crystal, space group, functional, remark, result
Zr4CuZn, P4/mmm, r2SCAN meta-GGA, -, Zr 4d contribution to N(EF) in states per eV per Zr atom 0.84; Cu 3d contribution to N(EF) in states per eV per Cu atom 0.11; Zn 3d contribution to N(EF) in states per eV per Zn atom 0.014
LiTl2SbS4, #82, r2SCAN+rVV10, -, mean atoms-in-molecules (AIM) charge on Li 0.89 e; mean atoms-in-molecules (AIM) charge on Tl 0.64 e; mean atoms-in-molecules (AIM) charge on Sb 1.64 e; mean atoms-in-molecules (AIM) charge on S -0.95 e
Zr2CoNi6, C2/m, r2SCAN meta-GGA, "metallic, and in good metals electrons carry most of the heat", bulk-to-shear modulus ratio 2.49; longitudinal elastic wave velocity (vl) 5.79 km/s; shear wave velocity 2.96 km/s; Debye velocity 3.32 km/s; Debye temperature θD 423 K; minimum lattice thermal conductivity 1.2 W/m-K
Rb2SiOSe2, #12, r2SCAN+rVV10, -, E_f -1.64 eV per atom
Nb2Cr3Ru intermetallic, #194, r2SCAN meta-GGA, -, cell volume per atom 14.5 Å^3/atom
lanthanum silver carbide La2AgC2, #15, r2SCAN meta-GGA, -, avg. Bader vol. (La) 23.1 Å^3; avg. Bader vol. (Ag) 34.7 Å^3; avg. Bader vol. (C) 15.0 Å^3
CaNiRh, Imma, r2SCAN meta-GGA, -, second-order elastic constant C11 171 GPa; second-order elastic constant C12 70.3 GPa; second-order elastic constant C13 85.6 GPa; second-order elastic constant C22 203 GPa; second-order elastic constant C23 87.4 GPa; second-order elastic constant C33 171 GPa
lanthanum nickel copper germanide LaNiCuGe2, #129, r2SCAN meta-GGA, -, σ_abs/V for a small spherical nanoparticle in water at λ = 400–700 nm 18 μm²/μm³; σ_abs/V for a small spherical nanoparticle in water at λ = 700–1350 nm 8.1 μm²/μm³
Sr6Ca2CoFe7O24, #35, r2SCAN+U, -, computed Eg 0.00 eV
lithium neptunium molybdenum oxide Li2NpMoO6, #146, r2SCAN meta-GGA, -, average electron effective mass 3.10 m_0
americium palladium hydride AmPdH3, #221, r2SCAN meta-GGA, -, μ0M 1.49 T; Fermi-level spin polarization 49 %
Y2PdGa7 intermetallic, #99, r2SCAN meta-GGA, -, R at λ = 450 nm 60 %; R at λ = 550 nm 63 %; R at λ = 633 nm 65 %; R at λ = 650 nm 64 %